alpha-quartz silicon(IV) oxide, Hf$_{Si}$-C$_{O}$ associate, most favourable atomic arrangement for each defect charge | r2SCAN (remark: the pair may not be bound; not checked against measurements) | relaxation volume of the defect with charge 0: 30.1 Å^3
alpha-germanium, F$_{i}$-Bi$_{Ge}$ associate, most favourable atomic arrangement for each defect charge | DD-r2SCAN | relaxation volume of the defect with charge 0: 24.7 Å^3 | slope of the defect formation energy versus biaxial strain in the (001) plane (tensile positive) for charge state 0: -148 meV/% | rate of change of the formation energy with uniaxial-stress tensile strain along [110], q = 0, lowest value over orientations: -77 meV/% | strain derivative of the defect formation energy for uniaxial stress along [110] (tensile strain positive), charge state 0, maximum over defect orientations: -68 meV/%
monoclinic hafnium(IV) oxide [P2$_{1}$/c], Nb$_{Hf}$, most favourable atomic arrangement for each defect charge | HSE06 (remark: not checked against measurements) | relaxation volume of the defect with charge +1, electron chemical potential at the VBM: -3.8 Å^3 | relaxation volume at charge +1, Fermi level at the bottom of the conduction band: -3.7 Å^3 | ∂E^f/∂ε$_{biax}$, (001) plane, tensile ε > 0, q = +1, E$_{F}$ = VBM: 105 meV/% | slope of defect formation energy vs. tensile strain, uniaxial stress along [100], charge +1, Fermi level at the valence band edge: 61 meV/%
wurtzite GaN [P63mc], Mg on Ga's site next to Mg on Ga's site, in its lowest form at each charge | HSE06 (remark: the pair may not be bound; not checked against measurements) | relaxation volume of the defect with charge -2, electron chemical potential at the VBM: 6.6 Å^3 | relaxation volume at charge -2, Fermi level at the bottom of the conduction band: -5.6 Å^3 | ∂E^f/∂ε$_{biax}$, (001) plane, tensile ε > 0, q = -2, E$_{F}$ = VBM: -107 meV/% | rate of change of the formation energy with uniaxial-stress tensile strain along [100], q = -2, Fermi energy at the valence band edge, lowest value over orientations: -37 meV/% | maximum strain derivative of the defect formation energy over orientations, uniaxial tension along [100], charge state -2, Fermi level at the VBM: -35 meV/%
α-aluminum(III) oxide [R$\bar{3}$c], Y$_{Al}$-Si$_{Al}$ associate, most favourable atomic arrangement for each defect charge | DD-r2SCAN (remark: not checked against measurements) | relaxation volume of the defect with charge +1, electron chemical potential at the VBM: 9.6 Å^3 | relaxation volume at charge +1, Fermi level at the bottom of the conduction band: 17.6 Å^3 | ∂E^f/∂ε$_{biax}$, (001) plane, tensile ε > 0, q = +1, E$_{F}$ = VBM: -291 meV/% | slope of defect formation energy vs. tensile strain, uniaxial stress along [100], charge +1, Fermi level at the valence band edge: -103 meV/%
4H-carborundum, Ga$_{Si}$-B$_{Si}$ associate, most favourable atomic arrangement for each defect charge | r2SCAN (remark: not checked against measurements) | relaxation volume of the defect with charge 0: -1.8 Å^3 | slope of the defect formation energy versus biaxial strain in the (001) plane (tensile positive) for charge state 0: 91 meV/% | rate of change of the formation energy with uniaxial-stress tensile strain along [100], q = 0, lowest value over orientations: -18 meV/% | strain derivative of the defect formation energy for uniaxial stress along [100] (tensile strain positive), charge state 0, maximum over defect orientations: 84 meV/%